Computed values

- Si dangling bond (backed by three C) with added H near the interface of nitrided SiO2 on the polar faces of 4H-SiC, 0.7 Å into the 4H-SiC from interface 1, the Si face, (0001), of 4H-SiC against nitrided SiO2: HSE (remark: one site in one model; shallow levels aren't counted; a lower structure may be missing) stable charge across the gap of 4H-SiC 0.00 e